According to G0W0@ωB97X-D3(BJ)//ωB97X-D3(BJ), gaseous BH(OH2) (name: aquahydridoboron) (remark: not checked against measurements; a structure keeps a stray imaginary mode) has an electron binding energy of occupied level 5, numbered downward from the highest with degenerate levels taken together of 21.9 eV and an electron binding energy of occupied level 6, numbered downward from the highest with degenerate levels taken together of 35.2 eV.